Computed values

r2SCAN+rVV10 gives tetragonal Fe4Se3Br2 (P4) a volume of 23.4 Å^3/atom.
r2SCAN+rVV10 predicts that cubic TlCu3O4 (Fm-3m) has a magnetic moment per atom of 0.00 Bohr magnetons per atom.